DFT results

With r2SCAN0, we obtain for ScNb₂O₆ (space group No. 14) a magnetization M of 0.11 μ_B/atom.
With r²SCAN, we obtain for Sr2Zn5Al5 (space group Pmmm) a magnetization M of 0.00 μ_B/atom.
Calculations on BaGa2As2 (space group P2/m) with r²SCAN yield a magnetization M of 0.00 μ_B/atom.
With r²SCAN, we obtain for Ruddlesden–Popper Na₂Gd₂Ti₃O₁₀ a magnetization M of 0.00 μ_B/atom.
With HSE06, we obtain for Cu₂ZrTe₂Se (space group No. 12) a magnetization M of 0.00 μ_B/atom.
With r²SCAN, we obtain for La(CN₂)F (space group No. 63) a magnetization M of 0.00 μ_B/atom.
Calculations on Sc₇Cu₂Te₂ (space group No. 44) with r²SCAN (remark: the magnetic order is undecided) yield a magnetization M of 0.18 μ_B/atom.
With r²SCAN, we obtain for YPtGa₅ (space group No. 123) a magnetization M of 0.00 μ_B/atom.